DFT results

transition-state theory on HSE06-D3(BJ)//r2SCAN+rVV10 gives the reaction O-H* + Ta(NMe2)5 → O-Ta(NMe2)4* + HNMe2 (Ta(NMe2)5 = pentakis(dimethylamido)tantalum) at a full inhibitor layer of bis(dimethylamino)dimethylsilane (bound by SiMe2(NMe2)2 + H* → SiC4H12N* + C2H7N; 0.7 per nm²) on methylated amorphous SiO2 (a model of SiOCH), with 2.8 Si-CH3 and 1.4 OH per nm² (1.45 nm² cell, gas at 10 Pa) (remark: not checked against measurements; from a constrained structure, not a true saddle; one patch of a glass that a learned potential made; the slab may have a lower form; with estimated vibrations) a Arrhenius activation energy of the reaction from the adsorbed state (250 °C) of 1.11 eV, a log10 of the rate constant of the reaction from the adsorbed state in s⁻¹ (250 °C) of 3.2, a log10 of the reverse rate constant in s⁻¹ (250 °C) of 2.8 and a log10 of the reaction probability per collision (250 °C) of -9.5.
transition-state theory on r2SCAN+rVV10 gives the reaction C4H11OSi* + H2 → SiMe3(OMe) + H* at a full inhibitor layer of methoxytrimethylsilane (bound by SiMe3(OMe) → SiC4H11O* + ½ H2; 2.6 per nm²) on bare Mo(110) (1.54 nm² cell, gas at 10 Pa) (remark: this method missed its lab check on layers' densities and losses; a barrierless path may exist; a higher saddle may lie on the way; a lower path may exist; the adsorbed molecule has a nearly broken bond; the saddle covers only part of the step) a Arrhenius activation energy of the reaction from the adsorbed state (250 °C) of 0.52 eV, a log10 of the prefactor of the reaction from the adsorbed state in s⁻¹ (250 °C) of 11.7 and a log10 of the rate constant of the reaction from the adsorbed state in s⁻¹ (250 °C) of 6.7.
transition-state theory on r2SCAN+rVV10 gives the reaction [C6H5S]* + MoCl5 → Cl* + [C6H5S]MoCl4 at a full inhibitor layer of benzenethiol (bound by PhSH + NH2* → C6H5S* + NH3; 3.4 per nm²) on a-Si$_3$N$_4$ surface bearing 4.3 NH$_2$ groups and 4.3 NH groups per nm² (1.16 nm² cell, gas at 10 Pa) (remark: not checked against measurements; from a constrained structure, not a true saddle; its edge-sharing tetrahedra may be unusually reactive; one patch of a glass that a learned potential made; the slab has a lower form; with estimated vibrations) a Arrhenius activation energy of the reaction from the adsorbed state (400 °C) of 1.34 eV, a log10 of the prefactor of the reaction from the adsorbed state in s⁻¹ (400 °C) of 10.7, a log10 of the rate constant of the reaction from the adsorbed state in s⁻¹ (400 °C) of 0.6, a log10 of the reverse rate constant in s⁻¹ (400 °C) of -1.7 and a log10 of the reaction probability per collision (400 °C) of -12.6.
transition-state theory on HSE06-D3(BJ)//r2SCAN+rVV10 gives the reaction [C4H9O3P]H* + MoCl5 → [C4H9O3P]MoCl4* + HCl at a full inhibitor layer of butylphosphonic acid (bound by BuPO3H2 + OH* → PC4H10O3* + H2O; 5.4 per nm²), less one molecule per cell, on amorphous Al$_2$O$_3$ surface bearing 7.2 OH groups per nm² (1.11 nm² cell, gas at 10 Pa) (remark: not checked against measurements; from a constrained structure, not a true saddle; one patch of a glass that a learned potential made; the reference layer relaxed to a lower form; the slab has a lower form; the true top may be higher; with estimated vibrations) a Arrhenius activation energy of the reaction from the adsorbed state (400 °C) of 0.91 eV, a log10 of the rate constant of the reaction from the adsorbed state in s⁻¹ (400 °C) of 6.4 and a log10 of the reaction probability per collision (400 °C) of -1.9.
transition-state theory on optB88-vdW//r2SCAN+rVV10 predicts that the reaction O-H* + SiH3Me → O-SiH2Me* + H2 (SiH3Me = methylsilane) on amorphous Si$_2$N$_2$O functionalized with NH$_2$ at 1.7/nm², OH at 3.4/nm² and NH at 3.4/nm² (1.18 nm² cell, gas at 10 Pa) (remark: r2SCAN+rVV10 missed its lab check on sticking probabilities; its edge-sharing tetrahedra may be unusually reactive; one patch of a glass that a learned potential made; the slab has a lower form) has a Arrhenius activation energy of the reaction from the adsorbed state (250 °C) of 1.28 eV, a log10 of the rate constant of the reaction from the adsorbed state in s⁻¹ (250 °C) of -1.0, a log10 of the reverse rate constant in s⁻¹ (250 °C) of -7.8 and a log10 of the reaction probability per collision (250 °C) of -12.5.
transition-state theory on ωB97M-V//r2SCAN+rVV10 predicts that the reaction [C4H10O3P]H* + HfCl4 → [C4H10O3P]HfCl3* + HCl at a full inhibitor layer of butylphosphonic acid (bound by BuPO3H2 + OH* → PC4H10O3* + H2O; 3.3 per nm²) on amorphous HfO$_2$ surface bearing 6.7 OH groups per nm² (1.19 nm² cell, gas at 10 Pa) (remark: not checked against measurements; an unconfirmed saddle; one patch of a glass that a learned potential made; with estimated vibrations) has a Arrhenius activation energy of the reaction from the adsorbed state (250 °C) of 0.62 eV, a log10 of the rate constant of the reaction from the adsorbed state in s⁻¹ (250 °C) of 7.1, a log10 of the reverse rate constant in s⁻¹ (250 °C) of 10.4 and a log10 of the reaction probability per collision (250 °C) of 0.0.
transition-state theory on rev-vdW-DF2//r2SCAN+rVV10 gives the reaction [C5H6O2]H* + Ta(NMe2)5 → [C5H6O2]Ta(NMe2)4* + HNMe2 (Ta(NMe2)5 = pentakis(dimethylamido)tantalum) at a full inhibitor layer of acetylacetone (enol) (bound by Hacac → C5H7O2* + ½ H2; 2.5 per nm²) on bare Ru(0001) slab (1.57 nm² cell, gas at 10 Pa) (remark: not checked against measurements; from a constrained structure, not a true saddle; with estimated vibrations) a Arrhenius activation energy of the reaction from the adsorbed state (250 °C) of 0.78 eV, a log10 of the rate constant of the reaction from the adsorbed state in s⁻¹ (250 °C) of 1.5, a log10 of the reverse rate constant in s⁻¹ (250 °C) of 2.6 and a log10 of the reaction probability per collision (250 °C) of -10.5.
transition-state theory on rev-vdW-DF2//r2SCAN+rVV10 gives the reaction AlMe3 → C3H8Al* + H* (by C-H scission; AlMe3 = trimethylaluminium) at a full inhibitor layer of butanethiol (bound by BuSH → C4H9* + S* + ½ H2; 2.7 per nm²) on bare W(110) slab (1.48 nm² cell, gas at 10 Pa) (remark: not checked against measurements; the inhibitors move aside, over an unknown barrier; with estimated vibrations) a Arrhenius activation energy of the reaction from the adsorbed state (250 °C) of 1.29 eV, a log10 of the rate constant of the reaction from the adsorbed state in s⁻¹ (250 °C) of 0.7 and a log10 of the reaction probability per collision (250 °C) of -10.4.
transition-state theory on HSE06-D3(BJ)//r2SCAN+rVV10 gives the reaction O-H* + MoF6 → O-MoF5* + HF on amorphous Ta$_2$O$_5$ surface bearing 4.7 OH groups per nm² (1.27 nm² cell, gas at 10 Pa) (remark: r2SCAN+rVV10 missed its lab check on sticking probabilities; a lower path may exist; a proton moves first, over the path's highest saddle; includes a surface proton's move; one patch of a glass that a learned potential made; other bonds change too; the slab has a lower form) a Arrhenius activation energy of the reaction from the adsorbed state (250 °C) of 0.04 eV and a log10 of the rate constant of the reaction from the adsorbed state in s⁻¹ (250 °C) of 12.7.
transition-state theory on r2SCAN+rVV10 predicts that the reaction RuCp2 → C10H9Ru* + H* (by C-H scission, with the H going to the surface's N; RuCp2 = bis(cyclopentadienyl)ruthenium) at a full inhibitor layer of butanethiol (bound by BuSH → C4H9S* + ½ H2; 5.6 per nm²), less one molecule per cell, on bare TiN(100) (1.78 nm² cell, gas at 10 Pa) (remark: not checked against measurements; a higher saddle may lie on the way; an unconfirmed saddle; other bonds change too; the reference layer relaxed to a lower form; with estimated vibrations) has a Arrhenius activation energy of the reaction from the adsorbed state (250 °C) of 3.61 eV, a log10 of the prefactor of the reaction from the adsorbed state in s⁻¹ (250 °C) of 12.8, a log10 of the rate constant of the reaction from the adsorbed state in s⁻¹ (250 °C) of -22.0, a log10 of the reverse rate constant in s⁻¹ (250 °C) of 4.5 and a log10 of the forward rate per site in s⁻¹, ignoring the reverse reaction (250 °C) of -30.1.
transition-state theory on r2SCAN+rVV10 gives the reaction RuO4 → RuO3* + O* at a full inhibitor layer of ethanol (bound by EtOH → C2H5O* + ½ H2; 4.7 per nm²) on bare Cu(111) slab (1.48 nm² cell, gas at 10 Pa) (remark: not checked against measurements; from a constrained structure, not a true saddle; the inhibitors move aside, over an unknown barrier; with estimated vibrations) a Arrhenius activation energy of the reaction from the adsorbed state (250 °C) of 0.24 eV, a log10 of the prefactor of the reaction from the adsorbed state in s⁻¹ (250 °C) of 13.2, a log10 of the rate constant of the reaction from the adsorbed state in s⁻¹ (250 °C) of 10.8, a log10 of the reverse rate constant in s⁻¹ (250 °C) of 12.4 and a log10 of the forward rate per site in s⁻¹, ignoring the reverse reaction (250 °C) of 4.3.
transition-state theory on rev-vdW-DF2//r2SCAN+rVV10 gives the reaction [C4H9O3P]H* + MoO2Cl2 → [C4H9O3P]MoO2Cl* + HCl at a full inhibitor layer of butylphosphonic acid (bound by BuPO3H2 + OH* → PC4H10O3* + H2O; 3.4 per nm²) on amorphous TiO2 with 4.1 OH per nm² (1.46 nm² cell, gas at 10 Pa) (remark: not checked against measurements; from a constrained structure, not a true saddle; one patch of a glass that a learned potential made; the products lie above the transition state; with estimated vibrations) a Arrhenius activation energy of the reaction from the adsorbed state (400 °C) of 0.35 eV, a log10 of the rate constant of the reaction from the adsorbed state in s⁻¹ (400 °C) of 10.6 and a log10 of the reaction probability per collision (400 °C) of -5.3.
transition-state theory on r2SCAN+rVV10 predicts that the reaction O-H* + HfCl4 → O-HfCl3* + HCl at a full inhibitor layer of aniline (bound by aniline + OH* → C6H6N* + H2O; 2.3 per nm²), less one molecule per cell, on hydroxylated m-ZrO$_2$(-111) surface (4.5 bridging OH/nm²) (1.33 nm² cell, gas at 10 Pa) (remark: not checked against measurements; from a constrained structure, not a true saddle; the true top may be higher; with estimated vibrations) has a Arrhenius activation energy of the reaction from the adsorbed state (250 °C) of 0.92 eV, a log10 of the prefactor of the reaction from the adsorbed state in s⁻¹ (250 °C) of 13.1, a log10 of the rate constant of the reaction from the adsorbed state in s⁻¹ (250 °C) of 4.2 and a log10 of the reaction probability per collision (250 °C) of 0.0.